## In3NP2 [P3m1, #156], point defect V_{In}[0] (site 4 of 6), relative to the pure elements, supercell of 36 atoms
mBEEF results
remark: doubtful: it includes the strain energy of another functional's geometry
energy of formation: 4.09 eV

## Sn4CrSe8 [R-3m, #166], point defect V_{Sn}[0] (site 1 of 2), relative to the pure elements, supercell of 26 atoms
DFT-PBEsol results
energy of formation: 0.35 eV